Re₃V₅Th₂Lu₆B₃₂ (Pm) by DFT-r2SCAN => bulk modulus K 226 GPa
ordered Na₀.₅Li₀.₅N (Pnma) by DFT-r2SCAN => bulk modulus K 52 GPa
CdMgGe₂P₄ (I-4) by DFT-r2SCAN => bulk modulus K 73 GPa
VN (P6₃mc) by DFT-r2SCAN => bulk modulus K 245 GPa [measured: VN (B1, Fm-3m): bulk modulus = 268 GPa (film on MgO substrate)]
ordered In₀.₈₇₅Ga₀.₁₂₅P (F-43m) by r²SCAN+rVV10 => bulk modulus K 72 GPa
Mg₃As₂ (P4₂/nmc) by r²SCAN+rVV10 => bulk modulus K 55 GPa
Au₃Pt₉Zr₉Y₃Sb₁₆ (R3m) by DFT-r2SCAN => bulk modulus K 85 GPa
Cs₂Ge₂Te₅ (C2/c) by r²SCAN+rVV10 => bulk modulus K 11 GPa
PbSe₂ (Pa-3) by r²SCAN+rVV10 => bulk modulus K 43 GPa
AlY₃N₂ (P6₃/mmc) by DFT-r2SCAN => bulk modulus K 109 GPa
ScGeTe (P4/nmm) by DFT-r2SCAN => bulk modulus K 66 GPa
ZnAlAsTe (Pmn21) by DFT-r2SCAN => bulk modulus K 61 GPa
MgTe (F-43m) by DFT-r2SCAN => bulk modulus K 37 GPa
AlYS₃ (Pnma) by DFT-r2SCAN => bulk modulus K 90 GPa
Zr₄N₃ (I4/mmm) by DFT-r2SCAN => bulk modulus K 217 GPa
BiSb₃SiTe₃ (C2/m) by r²SCAN+rVV10 => bulk modulus K 23 GPa
NaSbTeO₆ (Pnn2) by r²SCAN+rVV10 => bulk modulus K 103 GPa
CdIn2GeN4 (Pc) by DFT-r2SCAN => bulk modulus K 149 GPa
Y3N2 (R-3m) by r²SCAN+rVV10 => bulk modulus K 103 GPa
PbCs₂Ge (I-42d) by DFT-r2SCAN => bulk modulus K 12 GPa
CrVO₄H₂ (Pmn2₁) by r²SCAN+rVV10 => bulk modulus K 143 GPa
SnNaCl₃ (R3c) by DFT-r2SCAN => bulk modulus K 9 GPa
Y7In3N2 (Cmmm) by DFT-r2SCAN => bulk modulus K 77 GPa
TaFe₃Ba₃Si₂O₁₄ (P321) by r²SCAN+U => bulk modulus K 93 GPa
Os₂Y (Fd-3m) by DFT-r2SCAN => bulk modulus K 225 GPa
MgLi₂SiO₄ (I-4) by DFT-r2SCAN => bulk modulus K 95 GPa
CaGe₄Se₅ (P1) by r²SCAN+rVV10 => bulk modulus K 38 GPa
Ir₂RhNi₂ (Immm) by DFT-r2SCAN => bulk modulus K 268 GPa
CoSnTa2O8 (C2/c) by r²SCAN+U => bulk modulus K 190 GPa
Sm₃O₄F (R-3m) by DFT-r2SCAN => bulk modulus K 141 GPa
rosiaite-type PbSb₂O₆ by r²SCAN+rVV10 => bulk modulus K 110 GPa
CdCu₂SiTeSe₃ (Cm) by DFT-r2SCAN => bulk modulus K 63 GPa